Task: estimate the r²SCAN+rVV10 result for CoCsNpS₃ (space group Cmcm).
Answer: magnitude of m_s(Co) with SOC 1.93 μB and magnitude of m_s(Np) with SOC 2.88 μB

Task: estimate the r²SCAN+SOC result for HfNPZn (space group R-3m).
Answer: valence-band spin splitting 0.00 meV, linear spin-splitting coefficient for holes 0.00 eV Å, magnitude of the conduction-band spin splitting 0.00 meV and conduction-band spin-splitting coefficient α 0.00 eV Å

Q: What does r²SCAN+U shifted to the HSE06 gap give for BBiCo₂O₁₀P₂ (space group P2₁/m)?
A: The refractive index extrapolated to infinite wavelength is 1.84, the ion-clamped dielectric constant is 3.38, the index of refraction at 589 nm is 1.86, the optical anisotropy Δn in the long-wavelength limit is 0.017, the birefringence at 589 nm is 0.020 and the Abbe value is 48.

Q: What does r²SCAN shifted to the HSE06 gap give for B₂BaO₆Sr₂ (space group C2/m)?
A: The refractive index extrapolated to infinite wavelength is 1.72, the ion-clamped dielectric constant is 2.94, the index of refraction at 589 nm is 1.73, the optical anisotropy Δn in the long-wavelength limit is 0.059, the birefringence at 589 nm is 0.061 and the Abbe value is 55.

Q: What does r2SCAN meta-GGA give for HgNi₂S₃ (space group P-3m1)?
A: The average interband ε₂ between 800 and 2500 nm is 23.

Q: What does r2SCAN meta-GGA give for MgScSn (space group P6₃/mmc)?
A: The DOS at E_F with SOC is 0.41 per eV per atom.

Q: What does r2SCAN meta-GGA give for AuMg₂PtSr (space group I4mm)?
A: The spectral extent of optical hyperbolicity is 0.00 eV and the average interband ε₂ between 800 and 2500 nm is 30.

Task: estimate the r²SCAN shifted to the HSE06 gap result for F₆Hg₃Se₂Zr (space group P-3m1).
Answer: n_⊥c (λ = 589 nm) 2.13 and refractive index along the c axis at 589 nm 2.02

Q: What does r2SCAN meta-GGA give for HfTi (space group Cmcm)?
A: The electric field gradient V_zz at Hf is 9.89 ×10²¹ V/m², the hafnium electric field gradient (EFG) asymmetry parameter is 0.51, the Hf quadrupolar coupling constant C_Q (absolute value) is 806 MHz, the highest nuclear quadrupole resonance frequency of hafnium is 168 MHz, the electric field gradient V_zz at Ti is -0.67 ×10²¹ V/m² and the titanium electric field gradient (EFG) asymmetry parameter is 0.26.

Task: estimate the r2SCAN meta-GGA result for Sm5Ru19P12 (space group P-62m).
Answer: DOS at the Fermi level 0.44 per eV per atom

Q: What does r2SCAN meta-GGA give for Sc3Cu8In (space group P3m1)?
A: The interband contribution to ε_2 at 3 eV is 11 and the interband contribution to ε_2 at 5 eV is 7.2.

Task: estimate the r²SCAN+rVV10 result for Bi₃Mg₆Sb (space group Cmc2₁).
Answer: hull distance 51 meV per atom, atomisation energy per atom 2.44 eV/atom, crystal density 5.06 g/cm^3 and ΔH_f (incl. SOC) -0.285 eV/atom